First-principles data

formula	system	method	remark	ΔEB(Si 2p) referenced to the average line position inside the silicon [eV]
SiO2 on Si(001)	Si atom (bonded to 4 Si at 2.35 to 2.37 Å; 2.0 Å into the Si from the interface) in a stack	r2SCAN ΔSCF on HSE06 geometries	atoms' shifts narrowly missed their lab check; one small model of the interface; the frozen core made Si's shifts 12% too large in test molecules	-0.01